| compound | space group | case | functional | remark | result |
|---|---|---|---|---|---|
| WTeMo₂O₁₂ | No. 107 | ε_biax = +1% in the (001) plane | SevenNet-l3i5 (machine-learned potential) | - | ΔE vs. the undeformed cell 4.319 meV/atom; avg. in-plane stress (+ = tension) 4.738 GPa |
| CuGaSeTe | No. 9 | ε_biax = +1% in the (100) plane | PET-OMAD-S (machine-learned potential) | - | ΔE vs. the undeformed cell 1.764 meV/atom; avg. in-plane stress (+ = tension) 1.141 GPa |
| In₂GaAlN₄ | No. 82 | ε_biax = -1.5% in the (001) plane | GFN1-xTB (tight binding) | - | ΔE vs. the undeformed cell 2.446 meV/atom; avg. in-plane stress (+ = tension) -1.796 GPa |
| In4As3P | P-43m | +1.6% biaxial strain in the (001) plane | PET-OMat-S (machine-learned potential) | - | ΔE vs. the undeformed cell 3.291 meV/atom; avg. in-plane stress (+ = tension) 1.126 GPa |
| wurtzite GaN | P63mc | +3% biaxial strain in the (11-20) plane | PET-MAD-S 1.6 (machine-learned potential) | - | ΔE vs. the undeformed cell 24.37 meV/atom; avg. in-plane stress (+ = tension) 11.11 GPa |
| Si₃Ge₂Sn | No. 156 | uniaxial strain ∥ [1-100]: +2.25%, transverse dimensions constant | DFT-PBEsol | - | ΔE vs. the undeformed cell 4.649 meV/atom; σ_uniaxial (tensile > 0) 2.928 GPa |
| CoNiGeSi | P21 | +2.4% uniaxial strain along [010] | PET-OMAD-S (machine-learned potential) | - | ΔE vs. the undeformed cell 3.145 meV/atom; σ_uniaxial (tensile > 0) 3.524 GPa |
| PdNiGe | No. 156 | ε_biax = +0.8% in the (0001) plane | MACE-MPA-0 (machine-learned potential) | - | ΔE vs. the undeformed cell 0.792 meV/atom; avg. in-plane stress (+ = tension) 1.088 GPa |
| PdAg₂ZnAl₄ | No. 38 | ε_biax = +1.6% in the (010) plane | WC | doubtful | ΔE vs. the undeformed cell 3.768 meV/atom |
| gallium orthophosphate (GaPO₄) | No. 20 | uniaxial strain ∥ [010]: +1.6%, transverse dimensions constant | SevenNet-0 (machine-learned potential) | - | ΔE vs. the undeformed cell 0.468 meV/atom; σ_uniaxial (tensile > 0) 0.609 GPa |
| AlB₅N₆ | No. 8 | ε_biax = +1.6% in the (001) plane | DFT (LDA) | - | ΔE vs. the undeformed cell 8.512 meV/atom; avg. in-plane stress (+ = tension) 13.20 GPa |
| rock-salt lithium hydride | - | under uniaxial strain of +3% in the [110] direction | DFT-PBE | - | ΔE vs. the undeformed cell 1.680 meV/atom; σ_uniaxial (tensile > 0) 2.597 GPa |
| PbCdSeTe | No. 160 | under uniaxial strain of -3% in the [11-20] direction | DFT (r2SCAN) | - | ΔE vs. the undeformed cell 4.778 meV/atom; σ_uniaxial (tensile > 0) -1.754 GPa |
| Pt₈Ge₃Si₅ | No. 6 | ε_biax = +1% in the (001) plane | PET-MAD-S 1.6 (machine-learned potential) | - | ΔE vs. the undeformed cell 2.172 meV/atom; avg. in-plane stress (+ = tension) 2.098 GPa |
| Ge₅Si₁₁ | No. 6 | ε_biax = -1% in the (010) plane | Tersoff (force field) | - | ΔE vs. the undeformed cell 2.437 meV/atom; avg. in-plane stress (+ = tension) -1.912 GPa |
| Cd₄S₃Se | No. 160 | under biaxial strain of +2% in the (0001) plane, other dimensions fixed | Stillinger-Weber (force field) | - | ΔE vs. the undeformed cell 9.082 meV/atom; avg. in-plane stress (+ = tension) 2.751 GPa |